Formula	Space group	Case	Theory	Remark	Result
initially unpassivated tungsten (110) surface with nitrogen adsorbed to an areal density of 10.6 atoms/nm²	-	removal of one surface atom as W(g), 0.85 nm^2 surface supercell	r2SCAN+rVV10	not checked against measurements; a rebuilt layer, which a real surface needn't reach; an upper bound	E_removal (easiest site found, any ligands from the surface) 9.17 eV
α-cristobalite SiO2(101) with 4.9 single silanols per nm²	-	band of the N-C stretch of CH3 bonded to N (mixed with the C-C stretch of CH3 bonded to C; one mode per cell) at the reacting site before the step O-Hf(NEtMe)(OH)2* + H2O → O-Hf(OH)3* + HNEtMe (earlier: Hf(NEtMe)4 binds at O-H and loses NEtMe as HNEtMe, then H2O replaces the grafted group's NEtMe with OH, releasing HNEtMe (twice)), 1.6 nm² cell	rev-vdW-DF2	-	mean length of the bonds involved in the stretch 1.462 Å
reaction Cu(dmap)2* → Cu(CH3N(CH3)CH2CH(CH2)O)(dmap)* + H* on Al-terminated θ-CuAl2(001) precovered with 2.7 CH3CH(CH2)CH3 per nm²	-	1.83 nm² cell, dmap: 1-dimethylamino-2-propoxide	harmonic transition-state theory on r2SCAN+rVV10//rev-vdW-DF2	the same calculation in rev-vdW-DF2 missed its lab check on clean surfaces' barriers; the surface itself rearranges; the layer rearranges into a higher form than its reference, and a lower one may exist; the search may have missed a lower arrangement of the layer; may be too fast, as any rise to the separated fragments isn't counted	log10 of the forward rate constant in s⁻¹ at 200 °C -7.3; log10 of the forward rate constant in s⁻¹ at 300 °C -3.8; log10 of the forward rate constant in s⁻¹ at 400 °C -1.3
Mo (molybdenum)	Im-3m	Al_Mo–S_Mo defect pair, 108 sites, pair separation 5.11 Å, site-to-site distance 5.23 Å, zero shared host neighbours	r2SCAN meta-GGA	-	nearest S–Mo separation 2.55 Å; offset Δr(S) from the lattice site 0.21 Å
wurtzite gallium nitride	-	Hg on the Ga site (Hg_Ga), charge +1, spin 1, about Cs symmetry, nucleus: Ga with 4 N at 1.93 to 1.94 Å, 1.94 Å from the atom with the most spin, mean of 2 alike	PBEsol on HSE06 geometries	-	e²qQ/h for ⁶⁹Ga 7.55 MHz; ∫(ρ↑ − ρ↓) dV over the atom's Voronoi cell 0.000 electrons
ZrSiO4	I41/amd	F on O's site next to N on O's site, charge +1, spin 1/2, about Cs symmetry, nucleus: O with 1 Si at 1.63 Å and 2 Zr at 2.12 to 2.33 Å, 2.99 Å from the atom with the most spin, mean of 2 alike	r2SCAN on HSE06 geometries	in a test radical the isotropic part was over 25% off the all-electron value	¹⁷O isotropic hyperfine coupling constant -4.48 MHz; ¹⁷O anisotropic hfi parameter (A∥ − a)/2 -2.44 MHz
beta-silicon nitride	-	Al on the Si site adjacent to C on the Si site (Al_Si–C_Si), overall spin moment 0 μB when the defect charge is -1, 1 μB when it is -2	HSE06 + one-dimensional multiphonon theory	the pair isn't bound at some charges; such values missed their lab check badly, and real capture can be far faster	electron capture cross section by direct multiphonon emission at 300 K for the defect in charge state -1 2.9e-20 cm²; electron capture cross section by direct multiphonon emission at 150 K for the defect in charge state -1 3.1e-22 cm²; electron capture cross section by direct multiphonon emission at 450 K for the defect in charge state -1 3.5e-19 cm²; direct multiphonon electron capture coefficient at 300 K for the defect in charge state -1 4.1e-13 cm³/s; activation energy of the electron capture cross-section near 300 K, charge state -1 0.17 eV
zinc-blende gallium arsenide	-	Pt on the Ga site (Pt_Ga), +1 charge state, 1 × 10²⁰ defects per cm³, excluding phonon scattering by free carriers	r2SCAN + T-matrix and Boltzmann transport	this method missed its lab check on dopants that give free carriers; the defect's scattering is probably a little low; rough, as its electronic state depends on the k-points; rough, as its distortion may be an artifact of one k-point; sensitive to a small gap between the defect's levels	κL at 200 K 16.1 W/(m·K); κL at 400 K 11.0 W/(m·K); κL at 600 K 8.41 W/(m·K)
titanium cluster (n = 3) on a monolayer WS2 support	-	most favorable adsorption geometry found, cluster unreacted with the surface	rev-vdW-DF2	the same calculation in r2SCAN+rVV10 missed its lab check; the intact adatom is only metastable; rests on an intact structure that is metastable against reacting with the surface	binding energy per atom relative to isolated adatoms (positive = bound) 1.59 eV; ΔE for detaching one adatom to infinite separation on the surface 3.25 eV
reaction Ru(cod)(CO)3* → Ru(cyclo[CCH2CH2CHCHCH2CH2CH])(CO)3* + H* on Ru(0001) precovered with 7.5 NH per nm²	-	1.59 nm² cell, cod: 1,5-cyclooctadiene	harmonic transition-state theory on rev-vdW-DF2	this method missed its lab check on clean surfaces' barriers; the layer has a lower arrangement that the search missed; the barrier may be too high, as the path starts above the reactants' lowest state; the saddle has no imaginary mode on a rigid slab; may be too fast, as any rise to the separated fragments isn't counted	log10 of the reactive sticking probability at 300 °C, assuming no blocking by the layer 0.0
initially clean buckled-dimer Si(100)-p(2×2) with 10.2 Cl atoms added per nm²	-	one impact of a neutral 25 eV Kr atom, incidence normal to the surface, impact site 0.1 Å from the uppermost Si atom, passing 1.85 Å from Cl sitting 1.0 Å above the top and 0.10 Å from Si sitting at the top, target at 0 K, depths relative to the host's topmost atom, positive down	r2SCAN molecular dynamics	one trajectory, not a mean	kinetic energy (KE) of the bombarding particle after 1.3 fs 25.02 eV; kinetic energy (KE) of the bombarding particle after 9.8 fs 24.91 eV; kinetic energy (KE) of the bombarding particle after 18.5 fs 24.04 eV; kinetic energy (KE) of the bombarding particle after 27.4 fs 20.33 eV; kinetic energy (KE) of the bombarding particle after 37.8 fs 11.11 eV; kinetic energy (KE) of the bombarding particle after 43.2 fs 5.54 eV
polar orthorhombic (Pca21) Hf0.5Zr0.5O2 with Ca on 6.25% of the cation sites and Ta on 12.5% of the cation sites	-	stress-free, one quasi-random Hf13Zr13Ta4Ca2O64 cell, uniform polarization reversal with the polar and spacer layers swapping roles	r2SCAN+rVV10	-	average volume per cation in the transition-state structure 34.00 Å3; theoretical band-gap energy (at the transition state) 3.87 eV
amorphous InGaZnO4 with 6.9 OH/nm²	-	band of the antisymmetric Si-C stretch of CH3 bonded to Si (mixed with the rock of CH3 bonded to Si; skeletal bend at Si bonded to two C and two O; one mode per cell) at the reacting site after the step O-H* + O-SiMe2(NMe2)* → (O)2SiMe2* + HNMe2 (earlier: SiMe2(NMe2)2 binds at O-H and loses NMe2 as HNMe2), supercell cross-section 1.2 nm²	r2SCAN+rVV10	not checked against measurements; one small patch, and a learned potential made the glass; the product may have lower forms	IR intensity per cell with the field normal to the surface 33 km/mol
SiIN(CH3)2* dissociation into N(CH3)2* and SiI* on the Si/Ti-terminated Ti5Si3(0001) surface	-	-	r2SCAN+rVV10//rev-vdW-DF2	not checked against measurements; run without spin, with rev-vdW-DF2's change with spin added; the program warned about an electronic state	ΔE of reaction with adsorbates at infinite separation 0.11 eV
4H-silicon carbide	-	B on the Si site adjacent to interstitial F (B_Si–F_i), 4H polytype, charge -1, spin 1/2, on the quasi-cubic site of Si, about C1 symmetry, nucleus: Si with 4 C at 1.80 to 1.91 Å, 1.8 Å from the atom with the most spin	HSE06 hybrid DFT	this charge is never the stable one; the isotropic part lacks core polarization	²⁹Si HFC Axx (principal value of smallest magnitude) -4.13 MHz; intermediate-magnitude principal value of the ²⁹Si hyperfine tensor -6.00 MHz; ²⁹Si principal hyperfine coupling constant of largest magnitude -13.0 MHz
α-Al2O3	R-3c	Mo on Al's site, charge +2, spin 1/2, about C1 symmetry, nucleus: Al with 6 O at 1.84 to 1.96 Å, 3.32 Å from the atom with the most spin	PBEsol on HSE06 geometries	-	quadrupole coupling constant CQ(²⁷Al) -1.62 MHz; ∫(ρ↑ − ρ↓) dV over the atom's Voronoi cell 0.006 electrons
rutile TiO2	P42/mnm	Co on Ti's site, charge -2, spin 3/2, about D2h symmetry, nucleus: Co with 6 O at 2.05 to 2.08 Å, part of the defect and with the most spin	PBEsol on HSE06 geometries	not checked against measurements	⁵⁹Co nuclear quadrupole coupling constant -104 MHz
NbAl3 (niobium trialuminide)	I4/mmm	Ga diffusion via vacancies, substitutional on the Al site, paired with V_Al	PBEsol on r2SCAN geometries	the same calculation in r2SCAN missed its lab check	diffusion activation energy at constant vacancy concentration 0.94 eV
vacancy-compensated Gd-doped ZrO2 in the antipolar Pbca structure, 12.5% Gd on cation sites, 3.12% V_O on O sites	-	in-plane cell vectors of the polar phase's (111) plane scaled by -2% biaxial strain, own orientation of lowest energy, one special quasi-random Zr28Gd4O62 cell	r2SCAN meta-GGA	not checked against measurements	shortest cell edge in the pseudocubic setting 5.105 Å; intermediate pseudocubic lattice parameter 5.142 Å; longest pseudocubic lattice constant 5.230 Å
tetragonal (P42/nmc) ZrO2 with Y on 6.25% of the cation sites and Cl on 3.12% of the anion sites	-	stress-free, one quasi-random Zr30Y2O62Cl2 cell	HSE06 hybrid DFT	not checked against measurements; the tetragonal cell is distorted, and is tetragonal only on average	shortest cell edge in the pseudocubic setting 5.143 Å; intermediate pseudocubic lattice parameter 5.157 Å; longest pseudocubic lattice constant 5.306 Å
amorphous In-Ga-Zn-O (In:Ga:Zn = 1:4:1)	-	Ga atom (bonded to 4 O; 3.77 Å from the defect) at an O vacancy (charge 0; the missing O was bonded to 1 In, 2 Ga and 1 Zn; nearest metals Ga at 1.5 Å, Zn at 1.7 Å, Ga at 2.3 Å, In at 2.3 Å and Ga at 3.5 Å)	r2SCAN meta-GGA	such values missed their lab check; a learned potential made the glass	⁷¹Ga quadrupolar coupling constant C_Q -15.6 MHz; asymmetry parameter η of the electric field gradient tensor 0.50
2H-aluminum nitride	-	Be on the Al site adjacent to C on the N site (Be_Al–C_N), charge +4, C1 symmetry, local vibrational mode: the 2nd highest of 3, shared by the defect's Be and C	RPBE at r2SCAN's lattice	-	vibrational wavenumber in the harmonic approximation using a cell with 72 sites and a single k point 1052 cm-1
V_Ge near the GeO2/Ge(001) interface	-	5.1 Å on the Ge side of interface 1, site bonded to 4 Ge atoms	HSE06 hybrid DFT	one site in one model; one charge is only metastable; a nearby site is lower; a lower state of another sort isn't counted; not converged with the cell's size; this method missed its lab check	energy of the -3/-4 charge transition level above the valence-band maximum of germanium 1.00 eV; depth of the (-3/-4) transition level below the Ge conduction band edge -0.34 eV; thermodynamic transition level ε(-3/-4) relative to the valence band maximum of amorphous GeO2 4.54 eV; depth of the (-3/-4) defect level below the conduction band edge of amorphous GeO2 0.65 eV
amorphous In-Ga-Zn-O (In:Ga:Zn = 1:3:2)	-	O atom (bonded to 1 In, 2 Ga and 1 Zn; 3.05 Å from the defect) at an O vacancy (charge 0; the missing O was bonded to 1 In and 2 Zn; nearest metals Zn at 1.8 Å, In at 1.8 Å, Zn at 1.8 Å, In at 3.4 Å and In at 3.4 Å)	LAK on r2SCAN geometries	such values missed their lab check; a learned potential made the glass	C_Q (e²qQ/h) of ¹⁷O -0.96 MHz